| Formula | Space group | System | Theory | Remark | Directionally averaged hole effective mass (harmonic mean) [m0] |
|---|---|---|---|---|---|
| layered LiCrO2 | R-3m | - | GGA-PBEsol | not the ground state; doubtful | 3.595 |
| NaLiPb2S3 | Cm | - | HSE | doubtful | 1.464 |
| C5H8O3S2 | P21/c | at 1 GPa | r2SCAN+D3(BJ) | - | 3.340 |
| CS2 | P4_2/mnm | at a pressure of 0.5 GPa | r2SCAN+rVV10 | doubtful | 0.983 |
| Sr2YTaO6 | P2_1/c | at a pressure of 8 GPa | r²SCAN | doubtful | 3.275 |
| Ba2HgMoO6 | Fm-3m | - | GGA-PBEsol | doubtful | 0.558 |
| Ca2UP2O10 | C2/m | - | r²SCAN | doubtful | 3.692 |
| LiLuCl4 | I4_1/a | +2.4% isotropic strain within the (100) plane | r²SCAN | doubtful | 1.138 |